Simulation summary

PET-OMat-S (machine-learned potential) gives Ge2SSe in P21/c, #14 (remark: doubtful: it includes the strain energy of another functional's geometry) a ΔE relative to the Pm configuration of -1.849 meV atom⁻¹.